{"formula": "amorphous Al2O3 with a Ta3Sb metal gate", "xc": "DFT (r2SCAN)", "remark": "a learned potential made the glass", "workfunction of the detached gate metal [eV]": 4.265, "rigid work of separation [J m-2]": 0.761}
{"formula": "amorphous ZrO2 with a crystalline HfMo metal gate, interfacial oxygen 4.5 nm⁻²", "xc": "DFT (r2SCAN)", "remark": "a learned potential made the glass", "workfunction of the detached gate metal [eV]": 4.172, "rigid work of separation [J m-2]": 3.896}
{"formula": "AlPb on amorphous ZrO2", "xc": "DFT (r2SCAN)", "remark": "a learned potential made the glass", "workfunction of the detached gate metal [eV]": 4.039, "rigid work of separation [J m-2]": 1.137}
{"formula": "amorphous ZrO2 with a Ni3Cu metal gate", "xc": "DFT (r2SCAN)", "remark": "a learned potential made the glass", "workfunction of the detached gate metal [eV]": 4.335, "rigid work of separation [J m-2]": 1.746}
{"formula": "amorphous Al2O3 with a crystalline NbAlC2 metal gate, interfacial oxygen 2 nm⁻²", "xc": "DFT (r2SCAN)", "remark": "a learned potential made the glass", "workfunction of the detached gate metal [eV]": 4.643, "rigid work of separation [J m-2]": 2.655}
{"formula": "crystalline Zr3TaC4 on amorphous ZrO2 with 7 O/nm² between them", "xc": "DFT (r2SCAN)", "remark": "a learned potential made the glass", "workfunction of the detached gate metal [eV]": 4.951}
{"formula": "crystalline TiN on amorphous HfSiO4", "xc": "DFT (r2SCAN)", "remark": "a learned potential made the glass", "workfunction of the detached gate metal [eV]": 2.731, "rigid work of separation [J m-2]": 1.094}
{"formula": "largely disordered Ca3Ru on amorphous Al2O3", "xc": "DFT (r2SCAN)", "remark": "a learned potential made the glass", "workfunction of the detached gate metal [eV]": 2.802, "rigid work of separation [J m-2]": 3.680}
{"formula": "amorphous ZrO2 with a Co3Nb metal gate", "xc": "DFT (r2SCAN)", "remark": "a learned potential made the glass", "workfunction of the detached gate metal [eV]": 4.132, "rigid work of separation [J m-2]": 2.736}
{"formula": "amorphous HfSiO4 with an IrTi metal gate", "xc": "DFT (r2SCAN)", "remark": "a learned potential made the glass", "workfunction of the detached gate metal [eV]": 3.503, "rigid work of separation [J m-2]": 2.006}
{"formula": "amorphous Al2O3 with a Bi3Tc metal gate", "xc": "DFT (r2SCAN)", "remark": "a learned potential made the glass", "workfunction of the detached gate metal [eV]": 4.043, "rigid work of separation [J m-2]": 0.143}
{"formula": "amorphous ZrO2 with a largely disordered CrHf metal gate, interfacial oxygen 4.5 nm⁻²", "xc": "DFT (r2SCAN)", "remark": "a learned potential made the glass", "workfunction of the detached gate metal [eV]": 3.914}
{"formula": "amorphous Al2O3 with a crystalline IrRu metal gate, interfacial oxygen 7 nm⁻²", "xc": "DFT (r2SCAN)", "remark": "a learned potential made the glass", "workfunction of the detached gate metal [eV]": 6.277, "rigid work of separation [J m-2]": 1.387}
{"formula": "amorphous HfO2 with a crystalline Nb3Ru metal gate", "xc": "DFT (r2SCAN)", "remark": "a learned potential made the glass", "workfunction of the detached gate metal [eV]": 4.391, "rigid work of separation [J m-2]": 3.001}
{"formula": "amorphous ZrO2 with a Bi3Mn metal gate", "xc": "DFT (r2SCAN)", "remark": "a learned potential made the glass", "workfunction of the detached gate metal [eV]": 4.055, "rigid work of separation [J m-2]": 0.245}
{"formula": "La3Cd on amorphous HfO2", "xc": "DFT (r2SCAN)", "remark": "a learned potential made the glass", "workfunction of the detached gate metal [eV]": 2.689}